triclinic C10H18Br2N4O2Sn [P-1, #2]
functional: r2SCAN+D3(BJ)
remark: doubtful
hole mass (harmonic mean over directions): 3.910 m_e

CsMgP [P4/nmm]
functional: DFT (PBEsol)
bulk modulus: 23 GPa

cubic cesium cadmium chloride [Pm-3m, #221]
functional: DFT-LDA
lowest optical phonon at the zone centre (negative if imaginary): 40.60 cm⁻¹

trigonal Co5Ni3Pt2 [P3m1, #156]
functional: PET-OMat-S (machine-learned potential)
bulk modulus: 203 GPa